Crystal, Space group, Method, Incompressibility [GPa]
Mg₆CuGa₂, #189, PBEsol, 52
YZr₅Al₄, #123, PET-OMat-S (machine-learned potential), 86
B₅P₃Sb₂, #160, PBEsol, 134
Ba₂NiPdO₆, #156, PBEsol, 72
MnNi₅, #65, HSE06, 139
CdPb₂S₃, #71, PBEsol, 65
CsRb2AuC4N4, Cc, PET-MAD-S 1.6 (machine-learned potential), 15
TaAsO5, P4/nmm, PBEsol, 138
Al₆P₅As, #21, GFN1-xTB (tight binding), 70
Ru4Ni2Al5Ga, I4/mmm, PBEsol, 201
Ca₃AgGa₂, #123, MACE-MPA-0 (machine-learned potential), 34
PdPt₅Ag₂, #10, EAM (force field), 205